r2SCAN meta-GGA run on Mg3HgSe4 [Cmmm, No. 65] finished: density = 5.691 g/cm³, mean distance to the nearest neighbour = 2.736 Å, lattice constant a = 7.821 Å, lattice constant b = 11.20 Å, lattice constant c = 3.929 Å, mean distance from the Se site to its 6 nearest neighbours = 2.782 Å
r2SCAN meta-GGA run on LiTaPtZn [F-43m, No. 216] finished: density = 12.87 g/cm³, mean distance to the nearest neighbour = 2.658 Å, lattice constant a = 6.139 Å, mean distance from the Ta site to its 8 nearest neighbours = 2.658 Å
r2SCAN meta-GGA run on Hg6S3Se2Te [P3m1] finished: density = 7.640 g/cm³, lattice constant a = 4.324 Å, mean distance from the Hg site to its 4 nearest neighbours = 2.655 Å
r2SCAN meta-GGA run on Cu2Ge4Sb5As [Cm] finished: density = 5.713 g/cm³, mean distance to the nearest neighbour = 2.492 Å, lattice constant a = 7.327 Å, lattice constant b = 12.63 Å, lattice constant c = 7.325 Å, β of the conventional cell = 109.2 °
r2SCAN meta-GGA run on Nb2RuMo [C2/m] finished: density = 9.830 g/cm³, mean distance to the nearest neighbour = 2.719 Å, lattice constant a = 5.559 Å, lattice constant b = 8.806 Å, lattice constant c = 2.821 Å, β of the conventional cell = 110.5 °
r2SCAN meta-GGA run on SrMg3Si2 [Pn-3m, No. 224] finished: density = 2.321 g/cm³, mean distance to the nearest neighbour = 2.931 Å, lattice constant a = 6.768 Å, mean distance from Mg to its 4 nearest neighbours = 2.931 Å, mean distance from Sr to its 4 nearest neighbours = 2.931 Å
r2SCAN meta-GGA run on Ba2Sr2Zn4Si3Ge [I4mm, No. 107] finished: density = 4.867 g/cm³, mean distance to the nearest neighbour = 2.833 Å, lattice constant a = 6.282 Å, lattice constant c = 15.01 Å, mean distance from the Zn site to its 4 nearest neighbours = 2.642 Å
HSE06 hybrid DFT run on ScN [P42/mnm] finished: density = 3.318 g/cm³, mean distance to the nearest neighbour = 2.087 Å, lattice constant a = 5.762 Å, lattice constant c = 3.556 Å, mean distance from Sc to its 4 nearest neighbours = 2.097 Å; vs experiment: ScN (phase not stated): density = 4.21 g/cm³ (theoretical density, cubic)
r2SCAN meta-GGA run on Na2PdS2 [Immm] finished: density = 3.649 g/cm³, mean distance to the nearest neighbour = 2.612 Å, lattice constant a = 3.515 Å, lattice constant b = 6.713 Å, lattice constant c = 8.352 Å, mean distance from the Na site to its 17 nearest neighbours = 3.380 Å
r²SCAN+D3(BJ) run on Cu2PbCl6 [R3, No. 146] finished: density = 4.133 g/cm³, mean distance to the nearest neighbour = 2.236 Å, lattice constant a = 6.471 Å, lattice constant c = 18.18 Å, mean distance from the Pb site to its 6 nearest neighbours = 2.683 Å
r2SCAN meta-GGA run on Mg2NF [R-3m, No. 166] finished: density = 3.100 g/cm³, mean distance to the nearest neighbour = 2.156 Å, lattice constant a = 3.153 Å, lattice constant c = 15.23 Å, mean distance from the Mg site to its 6 nearest neighbours = 2.229 Å; vs experiment: Mg2NF (tetragonal, I41/amd): density = 3.07 g/cm³ (X-ray density, powder X-ray diffraction)
r2SCAN meta-GGA run on Hf2Mo [P4/mmm, No. 123] finished: density = 12.80 g/cm³, mean distance to the nearest neighbour = 2.869 Å, lattice constant a = 3.362 Å, lattice constant c = 10.39 Å, mean distance from the Hf site to its first shell of neighbours = 3.150 Å